Calculated properties

Within r2SCAN+rVV10, BaAuScSe3 in #63 is found to have an electron effective mass along a of 0.47 m_e, an effective electron mass in the c direction of 2.6 m_e and an electron effective mass along the b axis of 2.9 m_e.

LaMg11Al in #12 was studied in r2SCAN meta-GGA, where its lanthanum 5d density of states at the Fermi energy per eV per lanthanum atom equals 1.08, its lanthanum 4f density of states at the Fermi energy per eV per lanthanum atom equals 0.096 and its aluminum 3p density of states at the Fermi energy per eV per aluminum atom equals 0.42.

TaZnAl in Imma was studied in r2SCAN meta-GGA, where its shear modulus equals 128 GPa, its E equals 306 GPa, its lateral contraction ratio ν equals 0.20, its crystallographic density D_x equals 10.1 g cm⁻³, its bulk modulus (K) equals 168 GPa and its universal anisotropy index A^U equals 0.02.

Within r2SCAN meta-GGA, V3Ru3Si2 in #160 is found to have a vanadium 3d density of states at the Fermi energy per eV per vanadium atom of 0.69, a ruthenium 4d density of states at the Fermi energy per eV per ruthenium atom of 0.33 and a silicon 3p density of states at the Fermi energy per eV per silicon atom of 0.039.